Simulation summary

r²SCAN gives Cu₂ZnGeTe₂S₂ (space group #5) a largest eigenvalue of κ_lat (r2SCAN, phonon BTE, T = 300 K) of 6.51 W/(m K).
r²SCAN predicts that the (013) surface of Ni4Sn (space group Imma) has a surface energy γ of 1.77 J/m^2.
r²SCAN predicts that Nb₄AlC₂ (space group #194) has a degree of current spin polarization (negative when minority-spin dominated) of 0.00 %, a minimum directional plasma frequency of 2.28 eV, a maximum directional plasma frequency ωp,max of 4.63 eV, a bulk resistivity times mean free path, ρ0λ of 13.5 10⁻¹⁶ Ω m², a ρ0λ along the optimal transport axis of 10.2 10⁻¹⁶ Ω m² and a worst-axis ρλ product of 37.1 10⁻¹⁶ Ω m².
HSE predicts that InGaSnO₅ (space group #10) has a calculated energy gap of 3.29 eV.
r2SCAN+rVV10 gives the (112̄3) surface of ordered Mg₀.₂Hg₀.₈Te (space group #160) a surface energy γ of 0.34 J/m^2.
Boltzmann equation in the hybrid HSE06 gives Hg2BeTe3 (space group Cmc21) a relative coherence contribution to the lattice thermal conductivity at 300 K (BTE, HSE06) of 5.80 %, a mean relative phonon linewidth at 300 K (BTE, HSE06) of 3.35 % and an average lattice thermal conductivity at 300 K from the Boltzmann transport equation (HSE06) of 1.26 W/(m K).
AMSET (on r2SCAN's bands) gives barium squarate (space group #140) a photodiode electron mobility μn of 0.7 cm²/Vs and a hole mobility in the photodiode of 1.1 cm²/Vs.
a calculation of effective masses (r2SCAN on HSE06's structure, without spin-orbit coupling) gives ordered In₀.₂₅Al₀.₇₅P (space group #215) an energy separation between the highest and second-highest valence bands at the VBM k-point of 0.00 eV.
r²SCAN gives YGe64 (space group P-43m) a ΔHf of 0.03 eV per atom.
r²SCAN predicts that Hf2CdC (space group Cmcm) has a calculated density of 11.72 g/cm^3, a cohesive energy (E_coh) of 6.00 eV per atom and a DOS(EF) of 0.312 per eV per atom.
r2SCAN, with independent particles predicts that Sc₅Zn₂Sb (space group #63) (gap: HSE06, wavelength: 365, period: 100, width: 30, height: 150) has a real part of the film's complex refractive index at 365 nm of 2.28 and an optical constant k of the film at 365 nm of 1.87.
r²SCAN gives the (01-12) surface of MgZr(BO3)2 (space group R-3) a valence band maximum below the vacuum level of 8.04 eV.
r2SCAN, for the best-conducting or the mean polarisation gives D019 Mn₃Ge (remark: above a zero of ε1 at 0.39 eV that is too damped to count) an Epl of the lowest plasmon mode (best-conducting or average polarization) of 16.85 eV.
r²SCAN predicts that SrMg3SiN4 (space group I41/a) has a κL along a at 300 K (BTE, r2SCAN) of 3.50 W/(m K), a lattice thermal conductivity along the b axis at 300 K (BTE, r2SCAN) of 3.50 W/(m K), a κph ∥ c (300 K, BTE, r2SCAN) of 3.64 W/(m K), a MFP below which phonons contribute 50% of κ_lat at 300 K (r²SCAN, BTE) of 49.5 nm, an isotropic average of the lattice thermal conductivity tensor at 300 K without isotopic disorder (phonon Boltzmann equation, r2SCAN meta-GGA) of 3.58 W/(m K) and a four-phonon contribution to the total scattering rate of heat-carrying phonons at 300 K (BTE, r2SCAN) of 7.5 %.
r2SCAN+rVV10 gives Cu₂InAlTe₄ (space group #82) a cell volume per atom of 28.4 Å³/atom.
When WCoB (Pnma) is measured, the density is 13.69 g/cm³. r²SCAN predicts that WCoB (space group #62) has a calculated density of 13.92 g/cm^3, an energy above the convex hull of competing phases of -16 meV/atom, a cohesive energy (E_coh) of 6.67 eV per atom and a DOS(EF) of 0.20 per eV per atom.
r2SCAN, harmonic predicts that strontium orthovanadate (space group #166) has a minimum optical phonon frequency at q = 0 (r2SCAN, imaginary given as negative) of -67 cm-1, a r2SCAN maximum zone-center phonon frequency without the nonanalytic correction of 900 cm-1, a lowest wavenumber of the cell-doubling phonons calculated with r2SCAN (negative if imaginary) of -66 cm-1, a softest unstable phonon frequency calculated with the r2SCAN functional (negative, or 0 if there is none) of -67 cm-1 and a highest r2SCAN phonon frequency of 973 cm-1.
Boltzmann equation in r2SCAN gives Cd₂SnSiAs₄ (space group #82) a relative coherence contribution to the lattice thermal conductivity at 300 K (BTE, r2SCAN) of 1.16 %, a lattice thermal conductivity anisotropy κ_max/κ_min at 300 K (r2SCAN) of 1.09, a minimum over directions of the r2SCAN lattice thermal conductivity (LTC) at 300 K of 5.86 W/(m K), a r2SCAN average phonon linewidth-to-frequency ratio at 300 K of 1.2 % and an isotropic average of the lattice thermal conductivity tensor at 300 K (Boltzmann transport, r2SCAN meta-GGA) of 6.20 W/(m K).
r2SCANh, of the electrons alone, at long wavelengths gives Ag₂MgGeSe₄ (space group #7) an index of refraction (n) of 2.488 and a Δn of 0.044.
r²SCAN gives the (010) surface of Sc6Zr2N (space group C2/c) a work function of 3.21 eV.
r2SCAN+U gives NaMnSi₂O₆ (space group #15) a magnetic moment per atom of 0.40 Bohr magnetons per atom.
r2SCAN+rVV10 gives the (112) surface of bismuth oxytelluride (space group #139) a valence band maximum below the vacuum level of 4.75 eV.
r²SCAN predicts that Ba₆ZrO₈ (space group #139) has a compression modulus of 85 GPa.
r²SCAN gives niobium sesquioxide (space group #15) a calculated density of 6.87 g/cm^3, an energy above the convex hull of competing phases of 39 meV/atom, a cohesive energy (E_coh) of 6.82 eV per atom and a DOS(EF) of 0.22 per eV per atom.
r²SCAN predicts that barium nickelate (space group #221) has a shear modulus of elasticity of 70 GPa and an elastic modulus of 180 GPa.
TASK predicts that 2H-aluminum nitride has a calculated TASK lowest direct band gap minus fundamental band gap of 0.00 eV.
r²SCAN predicts that SrTb₂O₄ (space group #62) (remark: 4f moments left out) has a magnetic moment per atom of 0.00 Bohr magnetons per atom.
G₀W₀@r2SCAN predicts that CaAu4Ge2 (space group C2/m) has a G0W0 quasiparticle lifetime of electrons 2 eV above the Fermi level of 12.3 fs, a G0W0 electron inelastic scattering length at 2 eV of 7.6 nm, a G0W0 electron inelastic scattering length at 5 eV of 1.4 nm, a G0W0 hole lifetime at 2 eV of 10.6 fs and an inelastic scattering length of holes at 2 eV in the G0W0 approximation of 6.8 nm.
the Bethe-Salpeter equation (on r2SCAN's bands) gives BZO (space group #74) a BSE binding energy of the lowest singlet exciton of 0.462 eV, a singlet–triplet energy gap ΔEST of 33.8 meV, a f_osc (first bright exciton, optimal polarization) of 1.89 per nm³, a total oscillator strength of the lowest bright exciton of 0.63 per nm³, an E(first non-dark singlet) − E(S1) of 305 meV and a splitting between the lowest singlet and the lowest bright exciton of 324 meV.
HSEsol gives In₂HfS₃ (space group #11) a ΔHf of -1.05 eV per atom.
r2SCAN with independent particles and HSE06's gap, at 589 nm predicts that lithium cadmium borate (space group #2) (gap: HSE06, wavelength: 589, thickness: 500) has a refractive index at 589 nm (for photon energies below the direct gap) of 1.75 and a birefringence at 589 nm (if below the direct band gap) of 0.080.
r²SCAN gives ScAg₃ (space group #59) a cell volume per atom of 18.1 Å³/atom.